| Formula | Symmetry | Case | Functional | Result |
|---|---|---|---|---|
| orthorhombic TaVO5 | #63 | - | HSE06 hybrid DFT | calculated direct band gap 2.235 eV |
| Co3CuGa | P213 | - | GGA-PBE | ΔHf 0.1 eV/atom |
| MgCdHgSe3 | P3m1 | - | GGA-PBEsol | bulk modulus B0 50 GPa |
| Cu4PtNi2Al | R-3m | at 6 GPa | EAM (force field) | V/N 12 Å³/atom |